Computed values

compound	space group	system	method	remark	highest-frequency Γ mode without LO–TO splitting [cm^-1]
CoNi2Ga	P4/mmm, #123	-	PBEsol	without LO-TO splitting	286
PdNiCuSn	Pmmm, #47	+1.2% shear strain between [001] and [010]	PBEsol	without LO-TO splitting	232
Sc4As3S	Cmmm, #65	-	PBEsol	without LO-TO splitting	287
SbPOCl8	Pnma, #62	-	r2SCAN+D3(BJ)	without LO-TO splitting	1154
Ni4Au2Ag3	C2/m, #12	-	EAM (force field)	without LO-TO splitting	209
CaMnAl6	P4/mmm	-	LDA	without LO-TO splitting	396
LiAlS2	R-3m	-	PBEsol+U	without LO-TO splitting	600
Pb2ZnS3	Amm2, #38	-	SevenNet-0 (machine-learned potential)	without LO-TO splitting	277
RbCdInCl6	P312	-	r2SCAN	without LO-TO splitting	268
Ti5Ta4Pt	P4/mmm, #123	-	MACE-MPA-0 (machine-learned potential)	without LO-TO splitting	242
Mg3RuPd2Ge3	P-62m, #189	-	PET-OMAD-S (machine-learned potential)	without LO-TO splitting	276
Mg5Pt3	Cmmm, #65	-	PET-MAD-S 1.6 (machine-learned potential)	without LO-TO splitting	390
Nb2Co3Al	Cmmm, #65	-	MACE-MPA-0 (machine-learned potential)	without LO-TO splitting	374
V2Ir3Hg	P4/mmm	-	PET-OMAD-S (machine-learned potential)	without LO-TO splitting	286
Zr12Al5TlN6	P-62m, #189	-	PET-OMat-S (machine-learned potential)	without LO-TO splitting	511
B2Al2AsSb3	Fmm2, #42	-	PBEsol	without LO-TO splitting	546
La2Sc3GaN6	Pm, #6	-	PET-OMAD-S (machine-learned potential)	without LO-TO splitting	609
TiCo2NiSi5	P3m1, #156	-	MACE-MPA-0 (machine-learned potential)	without LO-TO splitting	356
SrFeAl2	Cmcm, #63	-	MACE-MPA-0 (machine-learned potential)	not the ground state; without LO-TO splitting	284
Zn2GeVAs4	I-42m	-	MACE-MPA-0 (machine-learned potential)	not the ground state; without LO-TO splitting	275
Cu5SnSi	P4/mmm, #123	-	PET-OMat-S (machine-learned potential)	without LO-TO splitting	338
Ag7Sn2	P-3m1, #164	-	PET-OMat-S (machine-learned potential)	without LO-TO splitting	122
BaCuTiH6	F-43m, #216	-	PET-OMat-S (machine-learned potential)	without LO-TO splitting	1277
NbMnCoPt	Pmmm, #47	-	PBEsol	without LO-TO splitting	269